{"compound": "Co(0001) with 4.8 I per nm² on its terrace", "system": "etch step *CoI + *I → CoI2(g) (the Co is an adatom, and takes I from the terrace), 0.84 nm² cell", "method": "r²SCAN+rVV10", "remark": "not checked against measurements; other bonds change too; the open-shell product is less sure", "desorption energy of the gaseous product [eV]": 2.98, "desorption energy of the gaseous product (from its lowest adsorbed form found) [eV]": 3.23}
{"compound": "amorphous gallium-zinc oxide (2:1 Ga:Zn)", "system": "O atom (bonded to 3 Ga; 3.66 Å from the defect) at an O vacancy holding two H (charge +2; as one H on metal and a hydroxyl; the missing O was bonded to 3 Ga; nearest metals Ga at 1.6 Å, Ga at 2.0 Å, Ga at 2.3 Å, Zn at 3.1 Å and Ga at 3.2 Å)", "method": "HSE06 on r²SCAN geometries", "remark": "such values missed their lab check; a learned potential made the glass", "quadrupole coupling C_Q of ¹⁷O [MHz]": 5.70}
{"compound": "tetragonal (P42/nmc) HfO2 with La on 6.25% of the cation sites and Nb on 6.25% of the cation sites", "system": "clamped to the polar phase's (001) plane at -2% biaxial strain, in its own lowest orientation, one quasi-random Hf28La2Nb2O64 cell", "method": "LDA", "remark": "not checked against measurements; the tetragonal cell is distorted, and is tetragonal only on average", "theoretical band gap (counting any defect levels) [eV]": 3.36}
{"compound": "diffusion of nickel along the Σ3 (111)[1-10] symmetrical tilt grain boundary in face-centered cubic aluminum", "method": "r²SCAN", "remark": "this method missed its lab check", "segregation energy from its most stable site in bulk Al (negative if bound) [eV]": 0.01}
{"compound": "parallel-stacked bilayer WS2 in AbA AbA registry", "system": "sites lettered from the bottom, anions in capitals", "method": "HSE06-D3(BJ) on r²SCAN+rVV10 geometries", "remark": "not checked against measurements; sensitive to the layer spacing, which this method didn't relax", "energy relative to AbA BcB stacking [meV per unit cell]": 121.79}
{"compound": "(2×2) phase of fcc-site O on Ir(111) at 1/4 ML coverage", "system": "N atom (bonded to 3 Ir of the surface) of adsorbed atomic N, coverage 0.98 per nm²", "method": "r²SCAN on r²SCAN+rVV10 geometries", "Bader charge of N (ground state) [e]": -0.66, "Bader charge of N (with the core hole, counting its charge) [e]": -0.79, "adsorbate's gain of Bader electrons with the core hole (which overstates the charge transfer)": 1.13}
{"compound": "gaseous InMe3(C2H4)⁻", "system": "doublet, anion of: (ethylene)trimethylindium", "method": "ωB97X-D3(BJ)", "zero-point energy [eV]": 4.188}
{"compound": "a-Al2O3 with a surface OH coverage of 7.2 per nm²", "system": "reaction O-H* + HfCp2Cl2 → O-Hf(C5H5)2Cl* + HCl (HfCp2Cl2 = dichlorobis(cyclopentadienyl)hafnium), 1.11 nm² cell, gas at 10 Pa", "method": "transition-state theory on optB88-vdW//r²SCAN+rVV10", "remark": "r2SCAN+rVV10 missed its lab check on sticking probabilities; no saddle was found; one patch of a glass that a learned potential made; the slab has a lower form; with estimated vibrations", "log10 of the net rate per site in s⁻¹, ignoring competing reactions (150 °C)": 4.1, "log10 of the net rate per site in s⁻¹, ignoring competing reactions (250 °C)": 4.1, "log10 of the net rate per site in s⁻¹, ignoring competing reactions (350 °C)": 4.0, "log10 of the net rate per site in s⁻¹, ignoring competing reactions (450 °C)": 4.0}
{"compound": "the aqueous cleavage of the Si-O bond of Si(OH)3-OHf(OH)3 (a cluster model of a silicate of Hf) by HF2⁻", "system": "3 further explicit waters, etchant at 1 mol/L, associative path", "method": "LC-ωPBE-D3(BJ)/SMD//B3LYP-D4", "remark": "this method missed its lab check; the change with temperature is unreliable; the metal has fewer neighbors than in many solids, so may react far more easily than its film; the metal may hold too few waters; forms with a further bridge, which can be much lower, were left out", "log10 of the Eyring rate per bond in s⁻¹ (80 °C, 1 mol/L of etchant)": 4.5}
{"compound": "α-quartz SiO2(0001) with 9.7 geminal silanols per nm², after adsorbing 4.2 HCl per nm²", "system": "1.44 nm² cell", "method": "r²SCAN+rVV10", "remark": "from a provisional projection", "mean ICOHP of the intact back bonds to O before the modification (surface Si bonded to 1 Cl of the added atoms) [eV]": -8.92, "mean ICOHP of the intact back bonds to O after the modification (surface Si bonded to 1 Cl of the added atoms) [eV]": -8.95}
{"compound": "tetragonal (P42/nmc) Hf0.5Zr0.5O2 with Ga on 6.25% of the cation sites and compensating vacancies on 1.56% of the O sites", "system": "clamped to the polar phase's (111) plane at +2% biaxial strain, in its own lowest orientation, one quasi-random Hf15Zr15Ga2O63 cell", "method": "LDA", "remark": "the same calculation in r2SCAN+rVV10 missed its lab check; the tetragonal cell is distorted, and is tetragonal only on average", "mean static permittivity (at fixed strain)": 37.1, "static permittivity normal to the film (at fixed strain, with its fourfold axis at about 55° to the film's normal)": 32.9, "lowest principal static permittivity (at fixed strain)": 19.4, "middle principal static permittivity (at fixed strain)": 44.4, "highest principal static permittivity (at fixed strain)": 47.4}
{"compound": "one Ti adatom on free-standing graphene with an alternating N,O rim-substituted divacancy (4 substituted sites)", "method": "r²SCAN+rVV10", "remark": "this method missed its lab check", "binding energy (at its deepest site, against the free atom, positive if bound) [eV]": 5.13, "energy relative to the free atom (at the transition state for passing through) [eV]": -4.68, "energy relative to bulk Ti (at its deepest site) [eV]": -0.25, "energy relative to bulk Ti (at the transition state for passing through) [eV]": 0.19, "energy relative to an adatom on the pristine sheet (at its deepest site) [eV]": -3.63, "energy relative to an adatom on the pristine sheet (at the transition state for passing through) [eV]": -3.18}